DFT results

wurtzite CoO(0001) (5.7 bridging OH/nm²) as oxidised cobalt, relative to amorphous SiO2 (4.1 OH/nm²), initial uptake of Mo(C6H6)2 with no inhibitor, precursor supplied at 10 Pa; transition-state theory on optB88-vdW//r2SCAN+rVV10 (no better than guessing on published processes) (remark: r2SCAN+rVV10 missed its lab check on sticking probabilities; first steps on ideal surfaces, not a film's selectivity; one patch of a glass that a learned potential made; the limits are for a further step that takes 1 s or no time; the slab has a lower form; this approach missed its lab check on selectivity; this method nearly closes the oxide's gap; uptake on SiO2 may be too low; uptake on oxidised Co may be too low); lower limit of the base-10 logarithm of the rate of uptake on oxidised Co relative to that on SiO2 at 150 °C -3.7; lower limit of the base-10 logarithm of the rate of uptake on oxidised Co relative to that on SiO2 at 250 °C -3.2; lower limit of the base-10 logarithm of the rate of uptake on oxidised Co relative to that on SiO2 at 350 °C -2.7; upper limit of the common logarithm of the ratio of the uptake rate on oxidized cobalt to that on SiO2 at 150 °C -0.3; upper limit of the common logarithm of the ratio of the uptake rate on oxidized cobalt to that on SiO2 at 250 °C 2.5; upper limit of the common logarithm of the ratio of the uptake rate on oxidized cobalt to that on SiO2 at 350 °C 4.4